compound; symmetry; case; functional; remark; E_b of interstitial F to the vacancy (no ZPE, E_b > 0 for attraction) [eV]; F–vacancy binding energy (relative to interstitial F, positive for attraction, with r2SCAN ZPE correction) [eV]
NbN; P-6m2; F trapped at a vacancy of N, F next to 6 Nb and 8 N; PBEsol on rescaled r2SCAN geometries; not checked against measurements; 3.82; 3.87